Simulation summary

We ran LDA (VWN) on Co2Al2Ge (P-3m1) and found that its DOS within ~0.2 eV of E<sub>F</sub> is 0.621 states/eV per atom. When 6H hexagonal perovskite Ta<sub>2</sub>SrBa<sub>3</sub>O<sub>9</sub> ((0001) plane strained biaxially by +2.4%) is calculated with GGA-PBEsol, the effective mass of electrons is 1.05 m_e. We ran r²SCAN on LaY<sub>3</sub>Ge<sub>2</sub>Mo<sub>2</sub>O<sub>16</sub> (C2) ((010) in-plane biaxial strain of +3%, no out-of-plane cell relaxation) and found that its average nearest-neighbor distance is 1.898 Å, its smallest first-neighbour distance of germanium is 1.796 Å and its longest center-to-vertex distance in the Ge coordination polyhedron is 1.810 Å. When Zn<sub>5</sub>STe<sub>4</sub> (Imm2) is calculated with GGA-PBEsol, the effective mass of electrons is 0.10 m_e.